{"compound": "ordered AgCdGaTe0.5Se2.5", "space_group": "P1", "method": "HSE06 hybrid DFT", "mean atomic volume [Å3/atom]": 27}
{"compound": "Nb4Pd5Pt", "space_group": "Amm2", "method": "r2SCAN meta-GGA", "volumetric mass density [g/cc]": 11.45, "average nearest-neighbor distance [angstrom]": 2.786, "length of lattice vector a [angstrom]": 3.990, "unit cell dimension b [angstrom]": 3.988, "c lattice constant [angstrom]": 20.03, "average distance between Pt and its 12 nearest neighbours [angstrom]": 2.820}
{"compound": "Sn2Ge7Si7", "space_group": "Pm", "system": "Al substituting for Sn (next to 3 Ge and 1 Si), 1 in 4", "method": "HSE06 hybrid DFT", "substitution energy [eV]": 0.1}
{"compound": "YRh7", "space_group": "Fm-3m", "system": "Pd_Rh defect (next to 12 Rh), substitution level 1/28", "method": "optB88-vdW", "average DOS within approximately ±0.4 eV of the Fermi level [states/eV per atom]": 1.072}
{"compound": "(100)-oriented Ag5SF4 surface", "space_group": "I4/m", "system": "d_slab = 7.8 Å", "method": "HSE06 hybrid DFT", "calculated VBM–CBM gap [eV]": 0.0}
{"compound": "BaCdOSe", "space_group": "P6_3mc", "system": "Al_Cd defect, substitution level 1/8", "method": "vdW-DF2", "remark": "doubtful: it includes the strain energy of another functional's geometry", "substitution energy [eV]": -1.3}
{"compound": "Ag4HgGe2S7", "space_group": "Cc", "system": "Au_Ag defect (site 2 of 4), substitution level 1/8", "method": "PBE0", "calculated largest gap near E_F [eV]": 2.488, "calculated highest occupied to lowest unoccupied eigenvalue gap [eV]": 2.488}
{"compound": "VCoPtPd", "space_group": "I-4m2", "system": "Fe_Co defect, substitution level 1/8", "method": "PET-OMat-S (machine-learned potential)", "substitution energy [eV]": 0.0}
{"compound": "AgAlS2", "space_group": "P3m1", "method": "TASK", "calculated largest gap near E_F [eV]": 3.119, "calculated highest occupied to lowest unoccupied eigenvalue gap [eV]": 3.119, "experimental value": "AgAlS2 (chalcopyrite, I-42d): band gap = 3.13 eV"}
{"compound": "GaS2", "space_group": "P-1", "system": "atomically thin sheet, 1-layer-thick film", "method": "rVV10", "E_vac − E_VBM [eV]": 5.3}
{"compound": "ZrTe2", "space_group": "P6_3mc", "system": "atomically thin sheet, 1-layer-thick film", "method": "DFT-LDA", "remark": "doubtful", "workfunction [eV]": 5.1}
{"compound": "WMo2Ru3", "space_group": "P-6m2", "system": "(11-20) surface, 4.1 Å film", "method": "HSE06 hybrid DFT", "workfunction [eV]": 3.9}
{"compound": "V3CrMn", "space_group": "Cmcm", "method": "PET-OMat-S (machine-learned potential)", "G_H [GPa]": 73.78, "Young's modulus (Voigt–Reuss–Hill average) [GPa]": 198.5, "Poisson's ratio (Voigt–Reuss–Hill average)": 0.345, "longitudinal sound velocity v_l (polycrystalline) [km/s]": 6.684, "polycrystalline shear wave velocity [km/s]": 3.248, "θ_D from elastic constants [K]": 470.3}
{"compound": "AuCoS2", "space_group": "P63/mmc", "method": "r²SCAN+rVV10", "calculated largest gap near E_F [eV]": 0.510, "calculated highest occupied to lowest unoccupied eigenvalue gap [eV]": 0.510}
{"compound": "(110)-oriented PdCuAl2 surface", "space_group": "Fm-3m", "system": "d_slab = 12.7 Å", "method": "HSE06 hybrid DFT", "calculated VBM–CBM gap [eV]": 0.0}
{"compound": "Be6NiZn", "space_group": "R-3m", "method": "DFT (PBEsol)", "mean atomic volume [Å3/atom]": 9}
{"compound": "ordered AlP0.125As0.375Sb0.5", "space_group": "Pm", "system": "In_Al defect (site 7 of 8), substitution level 1/16", "method": "r2SCAN meta-GGA", "length of lattice vector a [angstrom]": 7.263, "unit cell dimension b [angstrom]": 4.171, "c lattice constant [angstrom]": 13.71, "average nearest-neighbor distance at the 4-coordinate dopant site [angstrom]": 2.699, "atomic volume change ΔΩ/Ω_0 [%]": 1.153}
{"compound": "rhombohedral La2CoMnO6", "system": "Al_Mn defect, substitution level 1/4", "method": "r²SCAN+rVV10", "average DOS within approximately ±0.4 eV of the Fermi level [states/eV per atom]": 0.216, "spin polarization around the Fermi energy [%]": -85.51, "net spin magnetic moment per cell [μ_B]": 22, "maximum local spin moment [μ_B]": 2.781}
{"compound": "HfSn2S4Se2", "space_group": "C2/m", "method": "HSE06+D3(BJ)", "calculated VBM–CBM gap [eV]": 1.2}
{"compound": "Hf3GeO8", "space_group": "P2/m", "system": "O_i (q = 0) defect, 24-site supercell, all Δμ = 0 relative to the elemental phases", "method": "r2SCAN meta-GGA", "energy of formation [eV]": 1.3}
{"compound": "GeSi5", "space_group": "P-6m2", "system": "As_Si defect (site 2 of 5), substitution level 1/40", "method": "HSE06 hybrid DFT", "remark": "doubtful: it includes the strain energy of another functional's geometry", "substitution energy [eV]": 0.5}
{"compound": "ScCoBN", "space_group": "P4/nmm", "method": "HSE06 hybrid DFT", "calculated VBM–CBM gap [eV]": 0.0}
{"compound": "ordered In0.5Ga1.5Se2Te", "space_group": "Cm", "system": "F_i (q = 0) defect, 30-site supercell, all Δμ = 0 relative to the elemental phases", "method": "DFT (PBEsol)", "energy of formation [eV]": -2.1}
{"compound": "(100)-oriented ordered InP0.25As0.75 surface", "space_group": "Pmn2_1", "system": "d_slab = 10.7 Å", "method": "HSE06 hybrid DFT", "conduction band minimum below the vacuum level [eV]": 3.9}
{"compound": "CdAl4Sb4S", "space_group": "Cm", "system": "P_Sb defect (site 2 of 4), substitution level 1/12", "method": "HSE06 hybrid DFT", "substitution energy [eV]": -0.6}
{"compound": "Cd3Hg3S4Se2", "space_group": "P3m1", "system": "V_Se (q = 0) defect (next to 4 Hg), 36 atoms per supercell", "method": "r2SCAN meta-GGA", "mean outward displacement of first-shell atoms from the defect site [angstrom]": -0.387, "maximum host-atom displacement Δr_max [angstrom]": 0.696}
{"compound": "Zr4Bi3", "space_group": "I-43d", "system": "neutral Bi vacancy, 28-atom cell, Zr-rich", "method": "PET-OMAD-S (machine-learned potential)", "energy of formation [eV]": 1.3}
{"compound": "(110)-oriented Zn2CdS3 surface", "space_group": "Cmc2_1", "system": "d_slab = 5.8 Å", "method": "DFT (PBEsol)", "calculated VBM–CBM gap [eV]": 2.4}
{"compound": "CaCuW2O8", "space_group": "P-1", "system": "V_O (q = 0) defect (site 3 of 4), 36 atoms per supercell", "method": "r²SCAN+D3(BJ)-ATM", "net spin magnetic moment per cell [μ_B]": 1, "maximum local spin moment [μ_B]": 0.606}
{"compound": "Sr4SnPbS6", "space_group": "C2", "method": "WC", "remark": "doubtful", "effective mass of electrons [m_0]": 0.66}
{"compound": "AgAl", "system": "slab cut parallel to the (100) plane, t_film ≈ 9 Å, surface ∥ parent {110}_cubic, outermost Al → In", "method": "DFT-LDA", "remark": "doubtful", "average DOS within approximately ±0.2 eV of the Fermi level [states/eV per atom]": 0.370}
{"compound": "Mg2Pt3Si", "space_group": "R-3m", "method": "vdW-DF3-opt2", "average DOS within approximately ±0.4 eV of the Fermi level [states/eV per atom]": 0.260}